Calculated properties

compound  symmetry  system  functional  result
SnSrGeO5  C2/c  -  G₀W₀@r2SCAN  calculated E_g^G₀W₀ 5.26 eV
ordered CdSe0.75S0.25  Pmn2_1  -  r2SCAN  modulus of rigidity (G) 15 GPa; elastic modulus 42 GPa
Pd2MgSb  Fm-3m  compare: mixture  RPBE against the same mixture relaxed again  RPBE energy relative to the mixture of competing phases 3 meV atom⁻¹
double perovskite WNiCa2O6  -  -  r2SCAN+U+rVV10  modulus of rigidity (G) 81 GPa; elastic modulus 209 GPa
hexagonal Pd2Ge  P-62m  -  r2SCAN  E_surf for the lowest-energy termination of the most easily formed face 1.20 J/m2; Φ (lowest-energy face, lowest-energy termination) 4.52 eV
GaAgGe2Se6  Cc  (11-1) slab  r2SCAN+rVV10  specific surface energy 0.3 J/m2
InPbTe2  R-3m  (11-26) slab  r2SCAN+rVV10  vacuum work function 4.3 eV
OsBi2O6  C2/c  -  r2SCAN  heat of formation -1.2 eV atom⁻¹
HfCa2O4  Pbca  (110) slab  r2SCAN  specific surface energy 1.3 J/m2
ZnPt4Ni3  I4/mmm  -  r2SCAN  heat of formation -0.2 eV atom⁻¹
AlGd3O6  Cmc2_1  (110) slab  band alignment (HSE06, as a correction to r2SCAN)  conduction-band discontinuity ΔE_C with respect to InP (HSE06 hybrid functional) 4.06 eV; hole barrier height Φ_h from InP (HSE06) 0.40 eV; minimum carrier injection barrier from InP at the lowest-energy surface in HSE06 0.40 eV
ScBiO4  P2/c  -  r2SCANh  calculated bandgap energy 2.5 eV
K4GeSe4  P-43n  (100) slab  the study of adsorption in HSE06 (starting from r2SCAN+rVV10's structures)  CO adsorption energy (HSE06) -0.69 eV
PbFCl-type PbIF  -  -  r2SCAN+rVV10  bulk modulus 27 GPa
Sn2CuBa  Cmcm  (110) slab  r2SCAN  r2SCAN E_ad(H2O) -0.83 eV; r2SCAN E_ad(NH3) -0.65 eV; ΔE_ad(H2O) − ΔE_ad(NH3) from DFT with r²SCAN -0.179 eV
ordered CuTe0.25S0.75  Pmn2_1  -  r2SCAN  mean atomic volume 19 Å³ per atom
1T-SiTe2  P-3m1  -  optB86b-vdW  mean atomic volume 28 Å³ per atom
Zn7Ir2Ba3  I4/mmm  face: (0 0 1)  r2SCAN, with faces that a learned potential relaxed and DFT didn't  E_f (5 nm NP, from slabs relaxed by MLIP, not DFT) -0.151 eV atom⁻¹
V3Ti  P4/nmm  -  r2SCAN  net spin moment 0.0 μB per atom
Hf4O  Cmce  (021) slab  r2SCAN+rVV10  specific surface energy 2.4 J/m2
Hf6C5N  C2/m  dilute P solute  r2SCAN  P solution enthalpy -0.88 eV; enthalpy of solution of P at saturation 1.42 eV; misfit volume of P 12.0 Å3
Ga4Na2O7  P-31m  (11-20) slab  r2SCAN+rVV10  specific surface energy 1.3 J/m2
AlSc2Se  Cmcm  neutral Al vacancy (V_Al)  r2SCAN  net magnetic moment of the vacancy supercell relative to the pristine supercell 0.00 Bohr magnetons
RuZn6  Fm-3m  -  r2SCAN  heat of formation -0.2 eV atom⁻¹
Cd2MgSe2S  Cmc2_1  -  r2SCAN+rVV10  smallest principal effective mass of holes 1.08 m_0; hole effective mass in the heaviest direction 1.82 m_0; depth of the highest opposite-spin valence state below the valence band maximum 0.00 eV; separation ΔE between the top valence band and the next lower band at the hole band edge 0.02 eV
Ca2CuGe2  C2/m  -  r2SCAN+rVV10  heat of formation -0.6 eV atom⁻¹
Ru3Nb  P6_3/mmc  -  r2SCAN  mean atomic volume 15 Å³ per atom
B2 AlNi  -  (110) slab  RPBE  DFT-RPBE adsorption energy E_ad of molecularly adsorbed H2O -0.15 eV
Sn3Zr5  P6_3/mcm  -  LDA  modulus of rigidity (G) 61 GPa; elastic modulus 157 GPa
Bi2Ca2Se5  Pnma  -  r2SCAN+rVV10  net spin moment 0.0 μB per atom
Ba5OS4  R-3m  -  DD-r2SCANH with spin-orbit coupling  calculated bandgap energy 3.8 eV
YGeO  P2_1/m  -  r2SCAN  net spin moment 0.0 μB per atom